Computed values

With HSE06 on r²SCAN+rVV10 geometries, we obtain for hexagonal Al0.67Sc0.33N (layered, basal planes fixed flat) with site occupancies of 8.33% Ti (cation) and 8.33% C (anion) (fully relaxed, single Al28Sc16Ti4C4N44 SQS) (remark: this method missed its lab check) a theoretical electronic band gap (counting any defect levels) of 1.72 eV. Calculations on a C atom (in C3H7O; bonded to H, O and 2 C) of reacted iPrOH (split into C3H7O (on Zn) and H (on O)) on hydroxylated wz-ZnO(0001) (5.6 μ-OH nm⁻²) (coverage = 0.92/nm2) with r²SCAN ΔSCF on r²SCAN+rVV10 geometries (remark: not checked against measurements; the slab has an unscreened polarization field; other products may be lower) yield a ΔEB(C 1s) relative to C(H, O, 2 C) in gaseous iPrOH of -2.65 eV, an initial-state part of the C 1s shift (relative to C bonded to H, O and 2 C in gaseous iPrOH) of -1.20 eV and a final-state (screening) part of the C 1s shift (relative to C bonded to H, O and 2 C in gaseous iPrOH) of -1.45 eV. Calculations on the reaction CH4* → CH3* + H* on Al/Co-terminated CoAl(110) precovered with 7.7 CH3 per nm² (0.91 nm² cell) with RPBE//rev-vdW-DF2 (remark: the program warned about an electronic state; the barrier may be too high, as the path starts above the reactants' lowest state) yield a reverse barrier referenced to the products adsorbed separately of 0.62 eV. Calculations on the band of the symmetric C-H stretch of CH3 bonded to Si (the lower in wavenumber of 2 such; one mode per cell) at the reacting site after the step SiMe3(NMe2) → SiMe3* + NMe2* on uncovered GaN(10-10) (simulation cell of 1.0 nm²) with PBEsol (remark: the product may have lower forms) yield an average length of the stretching bonds of 1.110 Å. Calculations on [InBr2(H2O)4]+ (solvent: water) (singlet octahedral complex) with B3LYP-D4/C-PCM with no outer waters yield a distance from the most positive H to its bonded O atom of 0.974 Å, a vibrational zero-point energy of 261.7 kJ mol⁻¹ and a CN of In of 6. Calculations on the reaction La-O + H2 → La-H + H-O of one molecule with one La-O bond in a-La2Si2O7 (one scissile bond of 2.36 Å chosen for a low-energy transition state and product, 7 O around the attacked La, 3 La around the leaving O at 109° and 110° to the scissile bond) with r²SCAN+rVV10 (remark: this method missed its lab check on reaction energies; a learned potential made the glass; other bonds change too; the search is unsure in glasses with a metal; the attacked bond doesn't fully break) yield a product-state energy with the free molecule plus empty glass as the zero of energy (negative = more stable) of -0.24 eV. Calculations on gaseous ZnEt2(OMe2) (name: (dimethyl ether)diethylzinc) with binary-encounter-Bethe (BEB) theory on G0W0 levels//ωB97X-D3(BJ) (remark: not checked against measurements) yield a position of the maximum in the electron ionisation cross-section of 78 eV. With HSE06, we obtain for the Mg_Zr–Nb_Zr center in monoclinic ZrO2 (P2_1/c) (most stable geometry for each charge state) (remark: the supercell may bias an open shell's anisotropy; not checked against measurements) a minimum principal component of the elastic dipole tensor, charge state -2, Fermi level at the valence band maximum (positive for expansion) of -6.3 eV, a middle of the three eigenvalues of the elastic dipole P, charge state q = -2, Fermi level pinned at the VBM, P > 0 for expansion of -5.6 eV and a highest principal component of the elastic dipole tensor, P_max (charge state -2, Fermi level at the valence band maximum, positive for expansion of the host) of 3.0 eV. With r²SCAN+rVV10//rev-vdW-DF2, we obtain for the CH3CH2I adsorbate on Rh(111) precovered with acetylacetonate (acac) at an areal density of 1.9 nm⁻² (1.57 nm² cell, acac: acetylacetonate) (remark: the same calculation in rev-vdW-DF2 missed its lab check on clean surfaces; the slab's lower magnetic state isn't used) an E_ads (negative if bound) of -1.34 eV. With rev-vdW-DF2, we obtain for the band of the bend of SiH bonded to four Mo (the lower in wavenumber of 2 such; one mode per cell) at the reacting site before the step SiH2* → SiH* + H* (earlier: SiH4 dissociates at its bond to H, then the fragment gives H to the face) on bare Mo(110) (1.1 nm² cell) (remark: not checked against measurements) an IR band intensity per simulation cell (electric field along the surface normal) of 0.0 km/mol. Calculations on an interfacial As dangling bond backed by three Ga, with F added, in HfO2/GaAs(110) (d = 1.1 Å from interface 2 into GaAs, lower GaAs(110)/HfO2 interface) with r2SCAN (remark: one site in one model; a lower structure may be missing; the passivant doesn't stay bonded at the defect; the defect moves or rebonds away from this site; its depth differs with its charge; the same calculation in HSE06 missed its lab check) yield an energy of the -1/-2 transition level relative to the valence-band edge of GaAs of 0.13 eV. Calculations on the surface reaction CH2OH_ads → CHOH_ads + H_ads on single-crystal Ir(100) with harmonic transition-state theory on RPBE//rev-vdW-DF2 (remark: the saddle is mainly another motion than the bond's breaking) yield a 200 °C forward rate constant, log10(k/s⁻¹) of 11.4, a 300 °C forward rate constant, log10(k/s⁻¹) of 11.8, a 400 °C forward rate constant, log10(k/s⁻¹) of 12.0 and a log10 kb (s⁻¹ per site, unit coverages) at 300 °C of 5.5. With r2SCAN, we obtain for a near-interface hydrogen interstitial in SiO2/Si(001) model 2 (0.1 Å inside the Si at interface 1, bonds to 2 Si in the +1 charge state and to 1 Si in the -1 charge state, Fermi level at Si VBM, against molecular H2) (remark: one site in one model; its depth differs with its charge; not checked against measurements) a defect formation energy in charge state +1 of 0.64 eV. Calculations on Ru(CH3CH(CH2)CH3)F4(ads) on RuAl(110) (Al/Ru termination) with rev-vdW-DF2 (remark: some starts fell apart, so it may be short-lived) yield a net Bader charge of the adsorbate of -2.11 e, a work function change upon adsorption at one adsorbate per 1.01 nm² of -0.43 eV and a highest harmonic wavenumber of the adsorbate of 3060 cm⁻¹. Calculations on a V_O + SH complex near the a-Al2O3/a-InGaZnO4 interface (depth in a-InGaZnO4 = 0.2 Å, relative to interface 1) with TASK (remark: one site in one model; shallow levels aren't counted; the passivant doesn't stay bonded at the defect; a more oxidized form may be more stable) yield a thermodynamically stable charge state with EF at the valence band maximum of amorphous InGaZnO4 of 5 e. With HSE06 on r²SCAN geometries, we obtain for an O atom (bonded to 2 Ga and 1 Zn; 2.88 Å from the defect) at interstitial H (charge +1; as a hydroxyl; nearest metals Zn at 2.3 Å, Ga at 2.4 Å, Zn at 2.5 Å, Ga at 2.7 Å and Ga at 3.2 Å) in gallium zinc oxide (amorphous, 2 Ga per 1 Zn) (remark: such values missed their lab check; a learned potential made the glass; includes a lasting rearrangement of the glass) a ¹⁷O C_Q of 6.36 MHz. With r²SCAN+rVV10, we obtain for the band of the C-H stretch of CH bonded to two C and Mg (5 modes per cell) at the reacting site after the step O-SiMe3* + MgCp2 → O-Mg(C5H5)* + Si(C5H5)Me3 (earlier: SiMe3(NMe2) binds at O-H and loses NMe2 as HNMe2) on α-cristobalite SiO2(101) with a single-silanol density of 4.9 nm⁻² (simulation cell of 1.6 nm²) (remark: the product may have lower forms) an average length of the stretching bonds of 1.082 Å and a bond-parallel Cartesian force constant k∥ between the two bonded atoms of 33.2 eV/Å². With HSE06 on r²SCAN geometries, we obtain for interstitial calcium atom at a 30° Shockley partial dislocation in Si (Fd-3m) (Burgers vector 1/6⟨112⟩, line along ⟨110⟩, glide plane (111), core structure: glide set, with its core atoms paired along the line, one defect per 15.4 Å of line) (remark: not checked against measurements) a thermodynamically stable defect charge state at the core, midgap Fermi level of 2 e, a lowest-formation-energy charge state in the bulk crystal, EF at midgap of 2 e and a +2/+1 charge-state transition energy in the bulk crystal, away from the dislocation, referenced to the bulk valence band edge of 0.92 eV. Calculations on an O atom (bonded to 2 In and 1 Zn; to 2 In and 2 Zn without the defect; 2.88 Å from the defect) at interstitial H (charge +1; as a hydroxyl; nearest metals In at 2.6 Å, In at 2.6 Å, In at 2.7 Å, Zn at 2.8 Å and Zn at 2.9 Å) in indium zinc oxide (amorphous, 2 In per 1 Zn) with r2SCAN (remark: such values missed their lab check; a learned potential made the glass) yield a ¹⁷O C_Q of 3.67 MHz and an EFG asymmetry parameter η of 0.44. With CCSD(T)//ωB97X-D3(BJ), we obtain for the gas-phase formation of Nb(OOH)Br4 and HBr from NbBr5 and H2O2 by protonolysis (remark: the same calculation in ωB97M-V missed its lab check on transition metals' reaction enthalpies) a molar reaction enthalpy ΔrH at T = 298 K of -29.5 kJ mol⁻¹. Calculations on an O atom (bonded to 2 In and 2 Ga; 3.61 Å from the defect) at interstitial H (charge -1; as H on metal; nearest metals In at 1.9 Å, In at 2.0 Å, In at 2.3 Å, Ga at 3.2 Å and In at 3.3 Å) in amorphous In-Ga oxide (In:Ga = 2:1) with LAK on r²SCAN geometries (remark: such values missed their lab check; a learned potential made the glass; usually not the lowest form at this charge) yield a ¹⁷O C_Q of 2.84 MHz. Calculations on a Zn atom (neighbours O at 1.95, 2.11 and 2.23 Å; H at 1.73 Å; nearest metal Zn at 2.67 Å; 1.66 Å from the defect) at an O vacancy with one H 2.3 Å away (charge -1; as H on metal; the missing O was bonded to 1 Ga and 3 Zn; the metals nearest to the vacant site are Ga at 1.5 Å, Zn at 1.7 Å, Zn at 1.7 Å, Zn at 2.6 Å and In at 3.4 Å) in amorphous mixed oxide of indium, gallium and zinc in the atomic proportions 1:3:6 with r2SCAN (remark: such values missed their lab check; a learned potential made the glass; metals trap two of the electrons, and in HSE06 such forms are almost never as stable as charge +1) yield a QCC C_Q for Zn-67 of -8.8 MHz and an EFG asymmetry parameter η of 0.73. Calculations on an In atom (bonded to 6 O at 2.09 to 2.27 Å) in amorphous In-Zn oxide (In:Zn = 1:3) (defect-free, quenched sample 5) with HSE06 on r²SCAN geometries (remark: such values missed their lab check, which had only other elements; a learned potential made the glass; the sign means little, as η is near 1) yield a quadrupole coupling constant C_Q of ¹¹⁵In of 171 MHz. Calculations on a gain peak (mostly the Ge-H stretch of GeH bonded to three Ge) in the infrared difference spectrum (after less before, reacting groups only, field normal to the surface, 20 cm-1 line width) of the step BH3(g) → BH2* + H* (at two bonded surface atoms (bare Ge and bare Ge)) on otherwise H-covered Ge(110) (1.4 nm² cell) with r²SCAN+rVV10 (remark: the product may have lower forms) yield an ω_harm of 2074 cm⁻¹.